We ran DFT-r2SCAN on TiCrRh6 (P4/mmm, no. 123) and found that its elastic stiffness C11 is 457 GPa, its elastic stiffness C12 is 96.8 GPa, its elastic stiffness C13 is 177 GPa, its elastic stiffness C33 is 374 GPa, its elastic stiffness C44 is 180 GPa and its elastic stiffness C66 is 99.3 GPa.